PdGa3, (100) film, about 8 Å thick, with Cd for the outermost Ga | r²SCAN | work function 4.27 eV
TiNi5, (010)-oriented slab, film thickness ~10 Å | r²SCAN | work function 4.57 eV
monoclinic PdNb2S2Se4 (C2/m, no. 12), 2D sheet, 1-layer slab | rVV10 | work function 5.48 eV
HfTa2Nb2, (0001)-oriented slab, around 10 Å in thickness, indices relative to the ordered structure's axes | HSE06 | work function 3.97 eV
(100)-oriented tetragonal VGa3 surface (I4/mmm, no. 139), 9.2 Å thin film | WC | work function 4.57 eV
Hf2ZrC3 (I4/mmm), (110) surface, 9.3 Å film | HSE06 | work function 4.07 eV
(110)-oriented orthorhombic CaLa2Ni2 surface (Cmmm, no. 65), 12.1 Å thin film | MS-PBEl | work function 2.45 eV
monoclinic MoAs2 (molybdenum diarsenide) (C2/m, no. 12), (110) surface, 9.1 Å thin film | WC | work function 4.79 eV
(100)-oriented orthorhombic LaBiTe surface (Pnma, no. 62), 16.0 Å thin film | r²SCAN+SOC | work function 4.37 eV
Sc4RhAu2Ag (R-3m), (11-20) surface, 11.8 Å film | r²SCAN+SOC | work function 3.59 eV
(001)-oriented orthorhombic BaAuGa2 surface (Cmcm, no. 63), 10.8 Å thin film | r²SCAN | work function 3.10 eV
CoCr2Se4 (C2/m), (001) surface, 16.3 Å film | HSE06 | work function 5.11 eV
MgLaNi2Si2 (P-3m1), (11-20) surface, 4.1 Å film | PBEsol | work function 3.73 eV
CaMgSb2, (100)-oriented slab, thickness ≈ 9 Å, indexed as {100} in the underlying tetragonal cell, Li substituted for the outermost Mg | r²SCAN | work function 3.93 eV
MgZrNi2, (010)-oriented slab, around 10 Å in thickness, indices relative to the ordered structure's axes | HSE12s | work function 3.75 eV
AuAg2SiSe4 (I-42m), (100) surface, 5.8 Å film | HSE06 | work function 6.17 eV